Calculated properties

Task: estimate the PBEsol result for Ta3Mo2Rh (Cmmm).
Answer: DOS within ~0.2 eV of EF 0.449 states/eV per atom, G_Hill 108.7 GPa, isotropic Young's modulus in the Voigt–Reuss–Hill (VRH) scheme 285.2 GPa, Poisson's ratio (Voigt–Reuss–Hill average) 0.312, longitudinal acoustic velocity (polycrystalline average) 5.249 km s⁻¹ and polycrystalline transverse sound velocity 2.744 km s⁻¹

Q: What does PBEsol give for the (101) Sc5IrNi4 surface (P4/mmm) (9.2 Å thick film)?
A: The DOS within ~0.2 eV of EF is 0.709 states/eV per atom.

Task: estimate the r2SCAN+rVV10 result for the (10-10) Mg3ZnAl3Ge2 surface (P-62m) (17.5 Å thick film).
Answer: DOS within ~0.2 eV of EF 0.274 states/eV per atom

Task: estimate the HSE06 result for the (010) surface of CoAu5In4 (Cm) (4.4 Å film).
Answer: DOS within ~0.2 eV of EF 0.373 states/eV per atom